Computed values

r2SCAN predicts that Ca4MnCoTa2O12 [No. 2] has a density of electronic states g(E) within roughly 0.4 eV on either side of the Fermi level of 0.167 states/eV per atom, a spin polarization near EF of -45.19 % and a highest spin magnetic moment among all atomic sites of 2.976 μB.
MS-PBEl gives a bismuth dopant on a nickel site (Bi(Ni)) in NiRh2S4 [No. 141] (1-in-4 replacement) a density of electronic states g(E) within roughly 0.4 eV on either side of the Fermi level of 0.495 states/eV per atom.
r²SCAN+rVV10 predicts that W2VSnS8 [No. 8] has a density of electronic states g(E) within roughly 0.4 eV on either side of the Fermi level of 0.420 states/eV per atom.
PBEsol predicts that Nb2IrCo3 [No. 194] has a density of electronic states g(E) within roughly 0.4 eV on either side of the Fermi level of 1.296 states/eV per atom.
LDA predicts that P substituting for Se in CuAl2Se4 [P-42m] (1 in 16) has a density of electronic states g(E) within roughly 0.4 eV on either side of the Fermi level of 0.396 states/eV per atom.
r2SCAN predicts that Zr4ZnSb [No. 124] has a density of electronic states g(E) within roughly 0.4 eV on either side of the Fermi level of 0.834 states/eV per atom.
r²SCAN+D3(BJ) gives V2Pt2SSe7 [No. 6] (remark: doubtful: the average over energy may be far from the value at the Fermi level itself, and can even change the other way) a density of electronic states g(E) within roughly 0.4 eV on either side of the Fermi level of 0.262 states/eV per atom.
HSE06 predicts that a neutral Fe-on-Co antisite in ZrFeCo4 [F-43m] (24-atom cell) has a density of electronic states g(E) within roughly 0.4 eV on either side of the Fermi level of 0.315 states/eV per atom, a spin polarization near EF of 8.71 %, a total magnetization of the cell of 39.06 μB and a highest spin magnetic moment among all atomic sites of 3.306 μB.